First-principles data

Calculations on tetragonal MnNiSi4 in P4/mmm, #123 with r2SCAN yield a D(E) averaged from about 0.2 eV below to about 0.2 eV above E_F of 0.432 states/eV per atom.
With HSE06, we obtain for rhombohedral Hf3NbC2N2 in R3m, #160 (with the lattice vectors of Ti3NbC2N2) a D(E) averaged from about 0.2 eV below to about 0.2 eV above E_F of 0.220 states/eV per atom.